Simulation summary

compound & case & functional & remark & result \\
\hline
aqueous oxidation of the Si-Si bond of SiH2-SiH2 in the ring SiH2(SiH2)5 (a cluster model of amorphous silicon) by H2O2 & 3 further explicit waters, etchant at 1 mol/L, multistep oxidation & ωB97M-V/SMD//B3LYP-D4 & this method missed its lab check; the change with temperature is unreliable & free energy of activation ΔG_act (80 °C, max. rise from reactants or any prior minimum) 138.9 kJ/mol; log10 k (Eyring, per bond, k in s⁻¹, 80 °C, 1 M etchant) -7.7 \\
H₃PO₄-promoted aqueous hydrolysis of the Si-Si bond of Si(SiH₃)₂F-SiH₃ (Si cluster model) & 3 further explicit waters, etchant at 1 mol/L, associative path & ωB97M-V/SMD//B3LYP-D4 & this method missed its lab check; the change with temperature is unreliable & free energy of activation ΔG_act (80 °C, max. rise from reactants or any prior minimum) 123.2 kJ/mol; log10 k (Eyring, per bond, k in s⁻¹, 80 °C, 1 M etchant) -5.4; free energy of activation ΔG_act (160 °C, max. rise from reactants or any prior minimum) 139.3 kJ/mol; log10 k (Eyring, per bond, k in s⁻¹, 160 °C, 1 M etchant) -3.8 \\
Si-O bond scission in Si(CH₃)₂(OH)-OSiH₃ (low-k OSG cluster model) by aqueous HF in the presence of HCl & 3 further explicit waters, etchant at 1 mol/L, its parts already together, associative path & ωB97M-V/SMD//B3LYP-D4 & this method missed its lab check; the change with temperature is unreliable & free energy of activation ΔG_act (80 °C, max. rise from reactants or any prior minimum) 68.6 kJ/mol; common logarithm of the transition-state theory (TST) rate per bond per second with 1 molar pre-associated etchant at 80 °C 2.7 \\
the aqueous cleavage of the Ti-N bond of Ti(OH)3-NHTi(OH)3 (a cluster model of the oxidised surface of a nitride of Ti) by acid hydrolysis with H3O⁺ & 3 further explicit waters, etchant at 1 mol/L, hydrolysis & ωB97M-V/SMD//B3LYP-D4 & this method missed its lab check; the change with temperature is unreliable; rough, as its top isn't a saddle; the metal has fewer neighbors than in many solids, so may react far more easily than its film; the metal may hold too few waters; ωB97M-V's barriers on metals are below measured ones; forms with a further bridge, which can be much lower, were left out & free energy of activation ΔG_act (80 °C, max. rise from reactants or any prior minimum) 30.2 kJ/mol; log10 k (Eyring, per bond, k in s⁻¹, 80 °C, 1 M etchant) 8.4; free energy of activation ΔG_act (160 °C, max. rise from reactants or any prior minimum) 30.3 kJ/mol; log10 k (Eyring, per bond, k in s⁻¹, 160 °C, 1 M etchant) 9.3 \\